DFT results

## Zn$_{2}$Co$_{3}$Ge$_{2}$, (0001)-oriented film, thickness: approx. 13 Å, indexing: ordered cell, substitution: Cd for outermost Zn
vdW-DF2 results
density of electronic states g(E) within roughly 0.2 eV on either side of the Fermi level: 0.657 states/eV per atom

## MgCd4O5 (I-4), N substituting for O (next to 4 Cd), 1 in 20
PBEsol+SOC results
total spin moment m$_{s}$ of the cell: 1.07 μ_B
largest on-site spin moment: 0.409 μ_B
maximum magnitude of the site-projected orbital moment: 0.057 μ_B

## Al$_{6}$NiFe$_{5}$ (Cmmm, no. 65), (010)-oriented surface, 12.1 Å thick film
r2SCAN results
remark: doubtful
workfunction: 4.5 eV

## InZnCa (Pnma, no. 62)
r2SCAN results
unit-cell parameter a: 7.447 Å
unit cell dimension b: 4.680 Å
c lattice constant: 8.137 Å